First-principles data

amorphous Ta2O5 with 4.7 OH/nm², reaction O-H* + MoOF4 → O-MoOF3* + HF, supercell area 1.27 nm², p_gas = 10 Pa by transition-state theory on ωB97M-V//r2SCAN+rVV10 (remark: r2SCAN+rVV10 missed its lab check on sticking probabilities; a lower path may exist; a proton moves first, over the path's highest saddle; includes a surface proton's move; one patch of a glass that a learned potential made; the slab has a lower form; with estimated vibrations) => Arrhenius activation energy of the reaction from the adsorbed state (250 °C) 0.44 eV, log10 of the rate constant of the reaction from the adsorbed state in s⁻¹ (250 °C) 8.0
bare W(110) surface, reaction Hf(NMe2)4 → C8H23HfN4* + H* (by C-H scission; Hf(NMe2)4 = tetrakis(dimethylamido)hafnium) at a full inhibitor layer of hexanethiol (bound by HexSH → C6H13S* + ½ H2; 6.1 per nm²), supercell area 1.48 nm², p_gas = 10 Pa by transition-state theory on optB88-vdW//r2SCAN+rVV10 (remark: not checked against measurements; from a constrained structure, not a true saddle; the inhibitors move aside, over an unknown barrier; with estimated vibrations) => Arrhenius activation energy of the reaction from the adsorbed state (250 °C) 11.05 eV, log10 of the rate constant of the reaction from the adsorbed state in s⁻¹ (250 °C) -98.0, log10 of the reaction probability per collision (250 °C) -112.6
bare Ru(0001) surface, reaction RuCpEt(CO)2 → C9H9O2Ru* + H* (by C-H scission; RuCpEt(CO)2 = dicarbonyl(cyclopentadienyl)(ethyl)ruthenium) at a full inhibitor layer of butanethiol (bound by BuSH → C4H9S* + ½ H2; 5.7 per nm²), supercell area 1.57 nm², p_gas = 10 Pa by transition-state theory on optB88-vdW//r2SCAN+rVV10 (remark: not checked against measurements; from a constrained structure, not a true saddle; the inhibitors move aside, over an unknown barrier; with estimated vibrations) => Arrhenius activation energy of the reaction from the adsorbed state (250 °C) 5.33 eV, log10 of the rate constant of the reaction from the adsorbed state in s⁻¹ (250 °C) -40.3, log10 of the reaction probability per collision (250 °C) -54.6
amorphous SiO2 with 4.1 OH/nm², reaction O-H* + MoCp2H2 → O-MoH(C5H5)2* + H2 (MoCp2H2 = bis(cyclopentadienyl)dihydridomolybdenum) at a full inhibitor layer of (dimethylamino)trimethylsilane (bound by SiMe3(NMe2) + H* → SiC3H9* + C2H7N; 2.8 per nm²), less one molecule per cell,, supercell area 1.45 nm², p_gas = 10 Pa by transition-state theory on ωB97M-V//r2SCAN+rVV10 (remark: not checked against measurements; a spectator ligand has slipped on or left its metal; one patch of a glass that a learned potential made; the slab has a lower form; with estimated vibrations) => Arrhenius activation energy of the reaction from the adsorbed state (250 °C) 2.61 eV, log10 of the rate constant of the reaction from the adsorbed state in s⁻¹ (250 °C) -12.4, log10 of the reverse rate constant in s⁻¹ (250 °C) -7.3, log10 of the reaction probability per collision (250 °C) -22.9
amorphous Si3N4 with 4.3 NH2 and 4.3 NH per nm², reaction [C5H7O2]* + Mo(MeCp)(CO)2(NO) → [C5H7O2]Mo(MeCp)(CO)(NO)* + CO (Mo(MeCp)(CO)2(NO) = dicarbonyl(methylcyclopentadienyl)(nitrosyl)molybdenum) at a full inhibitor layer of acetylacetone (enol) (bound by Hacac + NH2* → C5H7O2* + NH3; 3.4 per nm²), less one molecule per cell,, 1.16 nm² cell, gas at 10 Pa by transition-state theory on HSE06-D3(BJ)//r2SCAN+rVV10 (remark: not checked against measurements; an unconfirmed saddle; its edge-sharing tetrahedra may be unusually reactive; one patch of a glass that a learned potential made; the slab has a lower form; with estimated vibrations) => Arrhenius activation energy of the reaction from the adsorbed state (250 °C) 1.91 eV, log10 of the rate constant of the reaction from the adsorbed state in s⁻¹ (250 °C) -5.3, log10 of the reverse rate constant in s⁻¹ (250 °C) 4.0, log10 of the reaction probability per collision (250 °C) -16.2
bare Cu(111) surface, reaction toluidine → C7H8N* + H* (by C-H scission; toluidine = p-toluidine), supercell area 0.88 nm², p_gas = 10 Pa by transition-state theory on rev-vdW-DF2//r2SCAN+rVV10 (remark: this method missed its lab check on sticking probabilities) => Arrhenius activation energy of the reaction from the adsorbed state (250 °C) 1.23 eV, log10 of the rate constant of the reaction from the adsorbed state in s⁻¹ (250 °C) 1.0, log10 of the reverse rate constant in s⁻¹ (250 °C) 7.8, log10 of the reaction probability per collision (250 °C) -8.3
clean (100)-oriented TiN surface, reaction triazole → C2H2N3* + H* (by N-H scission, with the H going to the surface's N; triazole = 1,2,4-triazole), supercell area 1.16 nm², p_gas = 10 Pa by transition-state theory on rev-vdW-DF2//r2SCAN+rVV10 (remark: this method missed its lab check on sticking probabilities) => Arrhenius activation energy of the reaction from the adsorbed state (250 °C) 0.17 eV, log10 of the rate constant of the reaction from the adsorbed state in s⁻¹ (250 °C) 11.3, log10 of the reverse rate constant in s⁻¹ (250 °C) 10.2, log10 of the forward rate per site in s⁻¹, ignoring the reverse reaction (250 °C) 4.4
amorphous Al2O3 with 7.2 OH/nm², reaction O-H* + CoCp2 → O-Co(C5H5)* + CpH (CoCp2 = bis(cyclopentadienyl)cobalt), supercell area 1.11 nm², p_gas = 10 Pa by transition-state theory on rev-vdW-DF2//r2SCAN+rVV10 (remark: this method missed its lab check on sticking probabilities; a spin crossing wasn't calculated; one patch of a glass that a learned potential made; the slab has a lower form) => Arrhenius activation energy of the reaction from the adsorbed state (250 °C) 1.33 eV, log10 of the rate constant of the reaction from the adsorbed state in s⁻¹ (250 °C) -0.2, log10 of the reverse rate constant in s⁻¹ (250 °C) 10.7, log10 of the reaction probability per collision (250 °C) -14.1
amorphous TiO2 with 4.1 OH per nm², reaction O-H* + MoO2Cl2 → O-MoO2Cl* + HCl, 1.46 nm² cell, gas at 10 Pa by transition-state theory on ωB97M-V//r2SCAN+rVV10 (remark: r2SCAN+rVV10 missed its lab check on sticking probabilities; a higher saddle may lie on the way; one patch of a glass that a learned potential made) => Arrhenius activation energy of the reaction from the adsorbed state (250 °C) 0.40 eV, log10 of the rate constant of the reaction from the adsorbed state in s⁻¹ (250 °C) 9.6, log10 of the reverse rate constant in s⁻¹ (250 °C) 9.6, log10 of the reaction probability per collision (250 °C) 0.0
bare Pt(111) surface, reaction [C4H9S]* + MoO2Cl2 → Cl* + [C4H9S]MoO2Cl at a full inhibitor layer of butanethiol (bound by BuSH → C4H9S* + ½ H2; 5.4 per nm²), less one molecule per cell,, supercell area 1.67 nm², p_gas = 10 Pa by transition-state theory on optB88-vdW//r2SCAN+rVV10 (remark: not checked against measurements; from a constrained structure, not a true saddle; the adsorbed precursor is ionized, so this holds only at about one per cell; the products lie above the transition state; the top may be a constrained point on the way into the layer; with estimated vibrations) => Arrhenius activation energy of the reaction from the adsorbed state (400 °C) 1.06 eV, log10 of the rate constant of the reaction from the adsorbed state in s⁻¹ (400 °C) 4.2
bare Mo(110) surface, reaction MoOCl4 → MoOCl3* + Cl* at a full inhibitor layer of trimethoxy(propyl)silane (bound by Si(nPr)(OMe)3 → SiC5H13O2* + CH2O* + ½ H2; 2.0 per nm²), supercell area 1.54 nm², p_gas = 10 Pa by transition-state theory on optB88-vdW//r2SCAN+rVV10 (remark: not checked against measurements; an unconfirmed saddle; the inhibitors move aside, over an unknown barrier; with estimated vibrations) => Arrhenius activation energy of the reaction from the adsorbed state (400 °C) 0.18 eV, log10 of the rate constant of the reaction from the adsorbed state in s⁻¹ (400 °C) 11.9, log10 of the reverse rate constant in s⁻¹ (400 °C) 12.3, log10 of the forward rate per site in s⁻¹, ignoring the reverse reaction (400 °C) 4.1
bare C54-TiSi2(001), reaction [C4H9O3P]H* + HfCl4 → [C4H9O3P]HfCl3* + HCl at a full inhibitor layer of butylphosphonic acid (bound by BuPO3H2 → PC4H10O3* + H*; 3.8 per nm²), 1.57 nm² cell, gas at 10 Pa by transition-state theory on rev-vdW-DF2//r2SCAN+rVV10 (remark: not checked against measurements; the slab has a lower form; with estimated vibrations) => Arrhenius activation energy of the reaction from the adsorbed state (250 °C) 0.58 eV, log10 of the rate constant of the reaction from the adsorbed state in s⁻¹ (250 °C) 7.5, log10 of the reaction probability per collision (250 °C) -0.8
amorphous HfO2 with 6.7 OH per nm², reaction O-H* + BuCN → O-(BuCN·H)* (BuCN = pentanenitrile), 1.19 nm² cell, gas at 10 Pa by transition-state theory on ωB97M-V//r2SCAN+rVV10 (remark: r2SCAN+rVV10 missed its lab check on sticking probabilities; one patch of a glass that a learned potential made) => Arrhenius activation energy of the reaction from the adsorbed state (250 °C) 1.53 eV, log10 of the rate constant of the reaction from the adsorbed state in s⁻¹ (250 °C) -4.2, log10 of the reverse rate constant in s⁻¹ (250 °C) -1.4, log10 of the forward rate per site in s⁻¹, ignoring the reverse reaction (250 °C) -6.8
GaN(0001) slab in which three of every four top gallium atoms carry OH and the fourth carries H2O, reaction OH* + BuSH → SBu* + H2O (BuSH = butanethiol), supercell area 1.05 nm², p_gas = 10 Pa by transition-state theory on r2SCAN+rVV10 (remark: this method missed its lab check on sticking probabilities; a lower path may exist; other bonds change too; the polar slab has an unscreened field; the slab has a lower form) => Arrhenius activation energy of the reaction from the adsorbed state (250 °C) 1.03 eV, log10 of the prefactor of the reaction from the adsorbed state in s⁻¹ (250 °C) 10.6, log10 of the rate constant of the reaction from the adsorbed state in s⁻¹ (250 °C) 0.6, log10 of the reverse rate constant in s⁻¹ (250 °C) 2.3, log10 of the reaction probability per collision (250 °C) -11.5
amorphous WO3 surface bearing 4.1 OH groups per square nanometer, a model of the native oxide on W metal, reaction O-H* + RuCp2 → O-Ru(C5H5)* + CpH (RuCp2 = bis(cyclopentadienyl)ruthenium), supercell area 1.46 nm², p_gas = 10 Pa by transition-state theory on optB88-vdW//r2SCAN+rVV10 (remark: r2SCAN+rVV10 missed its lab check on sticking probabilities; an approximate top, which may be no true saddle; one patch of a glass that a learned potential made; with estimated vibrations) => Arrhenius activation energy of the reaction from the adsorbed state (250 °C) 1.04 eV, log10 of the rate constant of the reaction from the adsorbed state in s⁻¹ (250 °C) 3.0, log10 of the reverse rate constant in s⁻¹ (250 °C) 11.6, log10 of the reaction probability per collision (250 °C) -4.2
OH-terminated wz-CoO(0001), 5.7 bridge-bonded OH per nm², a model for cobalt's native oxide, reaction [C2H3O2]* + Hf(NMe2)4 → NMe2* + [C2H3O2]Hf(NMe2)3* (Hf(NMe2)4 = tetrakis(dimethylamido)hafnium) at a full inhibitor layer of acetic acid (bound by AcOH + OH* → C2H3O2* + H2O; 5.7 per nm²), supercell area 1.40 nm², p_gas = 10 Pa by transition-state theory on rev-vdW-DF2//r2SCAN+rVV10 (remark: not checked against measurements; an unconfirmed saddle; this method nearly closes the oxide's gap; with estimated vibrations) => Arrhenius activation energy of the reaction from the adsorbed state (250 °C) 1.70 eV, log10 of the rate constant of the reaction from the adsorbed state in s⁻¹ (250 °C) -6.5, log10 of the reverse rate constant in s⁻¹ (250 °C) 3.0, log10 of the forward rate per site in s⁻¹, ignoring the reverse reaction (250 °C) -18.8